Calculated properties

formula & symmetry & system & functional & result & expt. \\
\hline
orthorhombic Gd$_{2}$NCl$_{3}$ & Ibam & - & DFT (PBE) & mass density 5.32 g cm⁻³; E$_{compound}$ − E$_{competing}$ phases 21 meV/atom; crystal binding energy relative to isolated atoms 4.96 eV/atom & - \\
tetragonal ZrCo$_{3}$ & P$\bar{4}$m2 & - & DFT (PBE) & mass density 8.38 g cm⁻³; E$_{compound}$ − E$_{competing}$ phases 22 meV/atom; crystal binding energy relative to isolated atoms 5.56 eV/atom; density of states at the Fermi energy 1.11 per eV per atom & - \\
Na2FeTeO6 & C2 & - & r2SCAN+U & mass density 4.38 g cm⁻³; E$_{compound}$ − E$_{competing}$ phases 23 meV/atom & - \\
tetragonal silicon & P4$_{3}$2$_{1}$2 & - & r2SCAN meta-GGA & mass density 2.54 g cm⁻³; E$_{compound}$ − E$_{competing}$ phases 204 meV/atom; crystal binding energy relative to isolated atoms 4.46 eV/atom & Si (cubic, Fd-3m): density 2.328 g/cm³ (300 K); Si (diamond structure, Fd-3m): cohesive energy 4.63 eV per atom \\
orthorhombic vanadium trioxide & Ibca & - & r2SCAN meta-GGA & mass density 4.84 g cm⁻³; E$_{compound}$ − E$_{competing}$ phases 21 meV/atom; crystal binding energy relative to isolated atoms 6.19 eV/atom; density of states at the Fermi energy 0.31 per eV per atom & V2O3 (R-3c): density 4.84 g/cm³, cohesive energy 6.21 eV per atom (heats of formation) \\
tetragonal BaMgHgAs$_{2}$ & I$\bar{4}$m2 & - & r2SCAN+rVV10 & mass density 6.65 g cm⁻³; E$_{compound}$ − E$_{competing}$ phases 38 meV/atom; crystal binding energy relative to isolated atoms 3.02 eV/atom & - \\
tetragonal CsCd$_{2}$PCl$_{2}$ & P$\bar{4}$m2 & - & r2SCAN meta-GGA & mass density 4.19 g cm⁻³; E$_{compound}$ − E$_{competing}$ phases 46 meV/atom & - \\
Ru2TiSi & Fm-3m & - & r2SCAN meta-GGA & mass density 8.72 g cm⁻³; E$_{compound}$ − E$_{competing}$ phases -141 meV/atom; crystal binding energy relative to isolated atoms 6.45 eV/atom & - \\
hexagonal LaNi$_{2}$ & P6/mmm & - & DFT (PBE) & mass density 7.30 g cm⁻³; E$_{compound}$ − E$_{competing}$ phases 19 meV/atom; crystal binding energy relative to isolated atoms 4.90 eV/atom; density of states at the Fermi energy 1.35 per eV per atom & - \\
orthorhombic KV$_{8}$O$_{20}$ & Pmm2 & - & r2SCAN+U & mass density 3.25 g cm⁻³; E$_{compound}$ − E$_{competing}$ phases 21 meV/atom; density of states at the Fermi energy 0.06 per eV per atom & - \\
hexagonal Laves phase ZrV$_{2}$ & - & - & DFT (PBE) & mass density 6.46 g cm⁻³; crystal binding energy relative to isolated atoms 5.63 eV/atom; density of states at the Fermi energy 1.72 per eV per atom & ZrV2 (Fd-3m): density 6.4 g/cm³ \\
tetragonal Na$_{2}$BeSi$_{5}$O$_{12}$ & I$\bar{4}$ & - & r2SCAN meta-GGA & mass density 2.48 g cm⁻³; E$_{compound}$ − E$_{competing}$ phases 12 meV/atom; crystal binding energy relative to isolated atoms 6.06 eV/atom & - \\
monoclinic NaNi$_{2}$O$_{4}$ & P2$_{1}$/m & - & r2SCAN+U & mass density 4.43 g cm⁻³; E$_{compound}$ − E$_{competing}$ phases -2 meV/atom & - \\
Fe$_{2}$CuTlO$_{4}$ & R-3 & - & r2SCAN+rVV10 & mass density 5.71 g cm⁻³; E$_{compound}$ − E$_{competing}$ phases 141 meV/atom; crystal binding energy relative to isolated atoms 4.65 eV/atom & - \\
tetragonal HfCuGeO & P4/nmm & non-spin-polarized & HSE06 hybrid DFT & mass density 9.59 g cm⁻³ & - \\
tetragonal HfNi$_{4}$Ga$_{3}$ & P4/mmm & - & r2SCAN meta-GGA & mass density 10.03 g cm⁻³; crystal binding energy relative to isolated atoms 4.61 eV/atom; density of states at the Fermi energy 0.47 per eV per atom & - \\